orthorhombic NbS4Ti (Cmmm) | PET-OMat-S (machine-learned potential) | lowest zone-centre optic mode frequency (negative when imaginary): 57.64 1/cm
trigonal BiIn2O6Y (P-3m1) | SevenNet-l3i5 (machine-learned potential) | lowest zone-centre optic mode frequency (negative when imaginary): 42.00 1/cm
fluorite-type F2Mg (Fm-3m) | PBE | lowest zone-centre optic mode frequency (negative when imaginary): 231.4 1/cm | mean clamped-ion dielectric constant: 2.136 | orientationally averaged refractive index in the long-wavelength limit: 1.462 | refractive index difference ne − no: 0.000; vs experiment: F2Mg (P42/mnm): refractive index 1.37 (at 2300 nm), size of the birefringence 0.012 (single crystal, green light, optically positive); F2Mg (rutile, P42/mnm): electronic permittivity 1.9
PbSe, 2D slab | r2SCAN | lowest zone-centre optic mode frequency (negative when imaginary): 15.53 1/cm
fluorite O2Zr | PBE | lowest zone-centre optic mode frequency (negative when imaginary): 218.5 1/cm
tetragonal LuSe4Ta (P-4m2) | SevenNet-0 (machine-learned potential) | lowest zone-centre optic mode frequency (negative when imaginary): 44.83 1/cm
RuNiSi2 (Pmn21) | PET-OMat-S (machine-learned potential) | lowest zone-centre optic mode frequency (negative when imaginary): 123.5 1/cm
orthorhombic Ge5Si (Imm2) | GFN1-xTB (tight binding) | lowest zone-centre optic mode frequency (negative when imaginary): 65.80 1/cm
orthorhombic C5Mo2Ta3 (Immm) | MACE-MPA-0 (machine-learned potential) | lowest zone-centre optic mode frequency (negative when imaginary): -90.87 1/cm
cubic perovskite CaCsF3 (Pm-3m) | PET-OMat-S (machine-learned potential) | lowest zone-centre optic mode frequency (negative when imaginary): 85.73 1/cm
rhombohedral AlAs4B4N (R3m) | GFN1-xTB (tight binding) | lowest zone-centre optic mode frequency (negative when imaginary): 74.94 1/cm
monoclinic CO8Si2Sn (C2) | MACE-MPA-0+D3(BJ) (machine-learned potential) | lowest zone-centre optic mode frequency (negative when imaginary): 118.7 1/cm
cubic B6La (Pm-3m), P = 2.5 GPa | PBEsol | lowest zone-centre optic mode frequency (negative when imaginary): 191.4 1/cm
orthorhombic Se2Si (Ibam), under biaxial strain of -0.75% in the (100) plane | PBE+D3(BJ) | lowest zone-centre optic mode frequency (negative when imaginary): 56.57 1/cm | mean clamped-ion dielectric constant: 5.702 | orientationally averaged refractive index in the long-wavelength limit: 2.388
CdI2-type HfS2, under uniaxial strain of +2% in the [11-20] direction | PET-OMat-S+D3(BJ) (machine-learned potential) | lowest zone-centre optic mode frequency (negative when imaginary): 140.0 1/cm
tetragonal F4KMnNa (I4mm) | CHGNet 0.3.0+D3(BJ) (machine-learned potential) | lowest zone-centre optic mode frequency (negative when imaginary): -122.8 1/cm
BiSbSe3, 2D slab | MACE-MPA-0 (machine-learned potential) | lowest zone-centre optic mode frequency (negative when imaginary): 42.89 1/cm
tetragonal BiIn (P4/nmm), under uniaxial strain of +1.2% in the [001] direction | PBE+D3(BJ) | lowest zone-centre optic mode frequency (negative when imaginary): 51.09 1/cm
CdZn3SeTe3 (P3m1), at 4.5 GPa | MACE-MPA-0 (machine-learned potential) | lowest zone-centre optic mode frequency (negative when imaginary): 19.88 1/cm
orthorhombic NbP4Ta3 (Pmm2) | PET-OMat-S (machine-learned potential) | lowest zone-centre optic mode frequency (negative when imaginary): 113.3 1/cm
ZrCr3N4 (Cmmm) | PET-OMat-S (machine-learned potential) | lowest zone-centre optic mode frequency (negative when imaginary): 119.1 1/cm
monoclinic N2OZr2 (P21/m), under biaxial strain of +1.5% in the (001) plane | PET-MAD-S 1.6 (machine-learned potential) | lowest zone-centre optic mode frequency (negative when imaginary): -25.20 1/cm
trigonal As3Ga2In4Sb3 (P3m1) | PET-MAD-S 1.6 (machine-learned potential) | lowest zone-centre optic mode frequency (negative when imaginary): 25.87 1/cm
tetragonal As2In3P (I-4m2), under biaxial strain of +3% in the (001) plane | LDA | lowest zone-centre optic mode frequency (negative when imaginary): 52.37 1/cm
TiSi (Cmmm) | PBEsol | lowest zone-centre optic mode frequency (negative when imaginary): 142.8 1/cm
InSbSe2Te, 2D slab, in-plane strain: +0.5%, biaxial | PBEsol | lowest zone-centre optic mode frequency (negative when imaginary): 26.38 1/cm
GeSSe, 2D slab | LDA | lowest zone-centre optic mode frequency (negative when imaginary): 97.06 1/cm
hexagonal CO2 (P6222) | PBE | lowest zone-centre optic mode frequency (negative when imaginary): -237.6 1/cm | mean clamped-ion dielectric constant: 3.339 | orientationally averaged refractive index in the long-wavelength limit: 1.827 | refractive index difference ne − no: -0.003; vs experiment: CO2 (solid, Pa-3): refractive index 1.41 (at 589 nm)
HfZr6VN8 (P2/m) | PET-OMat-S (machine-learned potential) | lowest zone-centre optic mode frequency (negative when imaginary): 65.34 1/cm
α-Ti (P63/mmc), +1% uniaxial strain along [1-100] | LDA | lowest zone-centre optic mode frequency (negative when imaginary): 107.0 1/cm
cubic Ru2TaTi (Fm-3m), P = 6 GPa | r2SCAN | lowest zone-centre optic mode frequency (negative when imaginary): 173.9 1/cm
orthorhombic Ir2NbO8Ru (Cmmm) | MACE-MPA-0 (machine-learned potential) | lowest zone-centre optic mode frequency (negative when imaginary): 47.05 1/cm